Formula; Space group; Method; Calculated electronic band gap [eV]
Hg3IrO6; #148; r2SCAN meta-GGA; 0.00